Calculated properties

Within HSE06 hybrid DFT, substitutional Hg (HgGe) in diamond-cubic Ge (at the measured lattice, charge -1, spin 1/2, about Cs symmetry, nucleus: Ge with 3 Ge at 2.42 to 2.43 Å and 1 Hg at 2.50 Å, 4.13 Å from the atom with the most spin) (remark: probably depends on the cell's size; sensitive to the k-mesh; rough, as it's sensitive to the k-mesh; the isotropic part lacks core polarization) is found to have a ⁷³Ge A-tensor principal component with the smallest absolute value of 4.78 MHz, a ⁷³Ge A-tensor principal component (second largest in magnitude) of 5.51 MHz and a largest-magnitude principal value of the ⁷³Ge hyperfine tensor of 5.78 MHz.